formula; symmetry; method; remark; heat of formation [eV per atom]
Sr3SiS; Imma, No. 74; LDA; doubtful: it includes the strain energy of another functional's geometry; -1.04
AlTaTi; P63/mmc, No. 194; SCAN+rVV10; doubtful: it includes the strain energy of another functional's geometry; -0.33
ZrHf3S8; R-3m, No. 166; vdW-DF3-opt1; doubtful: it includes the strain energy of another functional's geometry; -1.74
Bi2Ir2TeS; P21, No. 4; PBEsol; -; -0.22